First-principles data

Task: estimate the r2SCAN+U result for CuBF5 (C2/c).
Answer: mean Bader basin volume (Cu) 9.0 Å³, mean Bader basin volume (B) 1.0 Å³ and mean Bader basin volume (F) 14.5 Å³

Q: What does r2SCAN+rVV10 give for C22H24O4S2 (P-1)?
A: The density is 1.39 g/cm³.